First-principles data

Within r2SCAN with HSE06 band edges, a Mn atom occupying a Hf lattice site in Ge2HfO6 (C2/c) (remark: further charges may be stable) is found to have a 0–0 transition energy for hole capture starting from charge state -1 of 2.99 eV, a reorganization energy for hole capture by the q = -1 defect of 1.12 eV, an average phonon energy for hole capture in charge state -1 of 66 meV, a S (Huang–Rhys, lower bound) for h⁺ capture at q = -1 of 16.9, a classical barrier ΔE_b for non-radiative hole capture in the -1 charge state of 0.79 eV and an emission peak energy for radiative hole capture in charge state -1 of 1.88 eV.
An Al atom occupying a Zr lattice site paired with a Mg atom occupying a Hf lattice site in hafnium zirconate (HfZrO4) (Pc) (ordered mixed crystal) was studied in HSE06 (remark: Al_Zr–Mg_Hf can rearrange into a lower defect), where its metastable (2-/3-) thermodynamic transition level above the valence band edge equals 1.50 eV and its metastable (2-/3-) thermodynamic transition level below the conduction band edge equals 4.08 eV.
CuFe4NiO8(100) surface (C2/m) (half a plane of Fe2O2 termination above O) was studied in r2SCAN+U, where its isotropic surface stress f (tensile positive) equals 0.4 N/m.
Within HSE06, a Bi vacancy defect in Bi2O6Sr (P-31m) is found to have a (3+/2+) thermodynamic transition level above the valence band edge of 1.02 eV and a (3+/2+) thermodynamic transition level below the conduction band edge of 1.75 eV.
Within HSE06, Ge2S3Se(40-1) surface (Cm) (S termination above S, from the bulk band edges) is found to have an electron affinity (EA) of 4.40 eV.
Within r2SCAN+rVV10, CrMnS4 (P2/m) is found to have a magnetization of 0.57 T and a spin polarization at the Fermi level of 73 %.
Within r2SCAN, BiNiO6Te(10-12) surface (P-31c) (2 O termination above 2 O and NiTe, from the bulk band edges) is found to have an electron affinity (EA) of 6.04 eV.
Within HSE06, As on a lattice site paired with a Si self-interstitial in elemental silicon (Si) (remark: As_Si–Si_i(-1) has rearranged away from the named sites) is found to have a binding energy of the complex for n-type limit, E_F = E_c (positive if bound) of 1.32 eV.
Within HSE06, the (100) surface of CdZnS2 (Pmc21) (ending in ZnS over CdS, from the bulk band edges) is found to have an E_vac − E_VBM of 6.82 eV.
An O self-interstitial in Bi6MgO16S2 (C2) was studied in HSE06, where its (2+/+) thermodynamic transition level above the valence band edge equals 0.49 eV, its (2+/+) thermodynamic transition level below the conduction band edge equals 3.81 eV, its (+/0) thermodynamic transition level above the valence band edge equals 0.70 eV, its (+/0) thermodynamic transition level below the conduction band edge equals 3.60 eV, its (0/2-) thermodynamic transition level above the valence band edge equals 2.06 eV and its (0/2-) thermodynamic transition level below the conduction band edge equals 2.25 eV.
Within r2SCAN, Chevrel-phase Mo6S8Tb(01-12) surface (S termination above half a plane of S and Mo) is found to have a S surface-atom displacement along the outward normal, referenced to the slab center of 0.12 Å.
BiCl6Mn (C2) was studied in r2SCAN+U+rVV10, where its χ (monolayer) equals 6.82 eV, its M_tot (monolayer) equals 4 μB per formula unit, its layer thickness z_max − z_min from atomic coordinates equals 2.94 Å, its interlayer spacing in the crystal equals 5.74 Å and its closest interlayer contact distance equals 3.56 Å.
Within HSE06, an interstitial Cu atom in rock-salt rubidium hydride is found to have a (0/-) thermodynamic transition level above the valence band edge of 3.89 eV and a (0/-) thermodynamic transition level below the conduction band edge of 0.01 eV.
Within r2SCAN, Fe3Pt(100) surface (Fm-3m) (FePt termination above 2 Fe) is found to have an electron work function of 4.39 eV.
Al2Pd(110) surface (Fm-3m) (half a plane of Al2Pd termination above Al2Pd) was studied in r2SCAN, where its isotropic surface stress f (tensile positive) equals -0.1 N/m.
Within HSE06, MgO6VY2(001) surface (P2_1/c) (0.5 O (out of 2 O) termination above Y2O2, 2 O, MgV, 2 O, Y2O2, 2 O and MgV, from the bulk band edges) is found to have an electron affinity (EA) of 2.95 eV.
Ga on In's site in ZrAuIn (F-43m) (in the growth that favours it most) was studied in r2SCAN with HSE06 band edges, where its defect formation enthalpy with the Fermi energy at midgap equals 0.21 eV.
Gallium dissolved at low concentration in hcp hafnium metal (P6_3/mmc) was studied in r2SCAN (remark: it replaces Hf), where its ΔH_sol (elemental solute reference) equals -0.60 eV, its ΔH_sol at saturation equals 0.80 eV and its volume change equals -8.6 Å³ per solute atom.
A Tl-on-Cu antisite in CuSe3ThTl (Cmcm) (optimal growth conditions for forming the defect) was studied in r2SCAN+rVV10 with HSE06 band edges (remark: further charges may be stable), where its formation energy at the VBM for charge state +2 equals 0.28 eV, its formation energy at the VBM for charge state +1 equals 1.04 eV, its formation energy at the VBM for charge state 0 equals 1.73 eV, its formation energy at the VBM for charge state -1 equals 3.66 eV, its formation energy at the VBM for charge state -2 equals 5.37 eV and its formation energy at the VBM for charge state -3 equals 7.60 eV.
Within r2SCAN+rVV10 with HSE06 band edges, a Sc atom occupying a Mg lattice site in As4Mg5Rb2 (Cmcm) (8f (0, 0.36, 0.61)) (remark: further charges may be stable) is found to have an unpaired electron number in the q = +1 state of 0.00 and an unpaired electron number in the q = 0 state of 1.
Within r2SCAN+rVV10, MgSe2Zn(30-1) surface (Cm) (MgSe2Zn termination above MgSe2Zn, from the bulk band edges) is found to have an electron affinity (EA) of 3.78 eV.
Mg on In's site in HgIn4As4Se (R3m) (site 3a at 0 0 0.6, in the growth that favours it most) was studied in r2SCAN+rVV10 with HSE06 band edges, where its defect formation enthalpy with the Fermi energy at midgap equals 1.42 eV.
The (10-10) surface of Ba3Bi2TeO9 (P-3c1) (ending in O over BaBi) was studied in r2SCAN, where its isotropic surface stress f (tensile positive) equals 0.7 N/m.
An Al-on-Ru antisite in Al2Ru3Si3 (P-1) (most favourable growth environment for this defect, position 2i, (x, y, z) = (0.37, 0.03, 0.23)) was studied in r2SCAN with HSE06 band edges (remark: further charges may be stable), where its defect formation enthalpy with the Fermi energy at midgap equals 2.23 eV.